{"compound": "Al1 Hf5 Zn2", "space_group": "#139", "system": "fixed Ti5Zn2Al cell", "method": "r2SCAN", "incompressibility [GPa]": 211}
{"compound": "Bi2 Ga2 Se5", "space_group": "#164", "method": "optB88-vdW", "remark": "doubtful: it includes the strain energy of another functional's geometry", "E_form [eV per atom]": -0.4}
{"compound": "In2 Mg1 Se2 Te2", "space_group": "#5", "system": "(001)-plane biaxial strain: -1.2%", "method": "DD-r2SCANH", "computed bandgap energy [eV]": 2.3}
{"compound": "Bi1 Ni1 Pd6", "space_group": "#123", "system": "+2% uniaxial deformation along [001], cell otherwise fixed", "method": "PET-OMat-S (machine-learned potential)", "strain energy Es [meV per atom]": 3.161, "σ (uniaxial, tension positive) [GPa]": 3.121}
{"compound": "Hg3 Mg1 Se2 Te2", "space_group": "#65", "method": "LDA", "E_form [eV per atom]": -0.3}
{"compound": "Co1 I3", "space_group": "#12", "system": "uniaxially strained by +0.8% along [010]", "method": "r2SCAN+rVV10", "lattice constant a [Å]": 6.639, "lattice constant b [Å]": 11.60, "c lattice constant [Å]": 6.795, "mass density [g/cm^3]": 5.850, "mean nearest-neighbour distance [Å]": 2.594, "minimum first-shell distance around I [Å]": 2.590}
{"compound": "Ag3 Nb1", "space_group": "#225", "method": "SOGGA", "E_form [eV per atom]": 0.3}
{"compound": "Mg1 Si1 Sr1", "space_group": "#62", "method": "HSE06", "volume per atom [Å^3/atom]": 25}
{"compound": "higher manganese silicide Mn4Si7", "system": "uniaxially strained by -1.6% along [001]", "method": "HISS", "remark": "doubtful", "directionally averaged hole effective mass (harmonic mean) [m0]": 1.546}
{"compound": "NbTe3", "space_group": "Cmcm", "method": "r2SCAN+rVV10", "volume per atom [Å^3/atom]": 27}
{"compound": "Co7 W1", "space_group": "#225", "system": "+2% biaxial strain in (001), no Poisson relaxation", "method": "PET-OMat-S (machine-learned potential)", "strain energy Es [meV per atom]": 11.44, "mean biaxial stress (tension positive) [GPa]": 7.725}
{"compound": "In4CaBi2", "space_group": "C2/m", "method": "mTASK", "density of states N(E) averaged over approximately EF ± 0.2 eV [states/eV per atom]": 0.439}
{"compound": "Ba2 Hf1 O8 Pb4", "space_group": "#139", "system": "at 9 GPa", "method": "N12-SX", "computed direct band gap [eV]": 1.791}
{"compound": "ordered GaTe0.5S0.5", "space_group": "#160", "system": "uniaxially strained by -3% along [1-100]", "method": "r2SCAN", "computed direct band gap [eV]": 0.872}
{"compound": "Cu2 Pb1 S2 Te1", "space_group": "#44", "system": "at 1 GPa", "method": "PBEsol+DMFT", "computed bandgap energy [eV]": 0.0}
{"compound": "In3 S4", "space_group": "#227", "system": "(001)-plane biaxial strain: -1%", "method": "PBEsol", "remark": "doubtful", "strain energy Es [meV per atom]": 0.669}